Calculated properties

1. monoclinic ZrO2 (P21/c), Si on Zr's site next to interstitial O, charge +1, spin 1/2, about C1 symmetry, nucleus: Zr with 8 O at 2.04 to 2.71 Å, 2.71 Å from the atom with the most spin: r²SCAN on HSE06 geometries (remark: the isotropic part is numerically unsure by about 3 MHz; the isotropic part lacks core polarization; in a test radical the isotropic part was over 25% off the all-electron value) ⁹¹Zr isotropic hyperfine coupling constant 2.35 MHz
2. HfZrO$_4$ (Pc, no. 7), pair made of a tungsten dopant on a hafnium site and an oxygen self-interstitial, polar orthorhombic phase, Hf and Zr in alternate (001) planes, charge -2, spin 1, about C1 symmetry, nucleus: Zr with 8 O at 2.06 to 2.87 Å, 3.51 Å from the atom with the most spin: HSE06 (remark: hardly checked against measurements for such a metal; the isotropic part is numerically unsure by about 3 MHz; the isotropic part lacks core polarization) ⁹¹Zr isotropic hyperfine coupling constant -5.35 MHz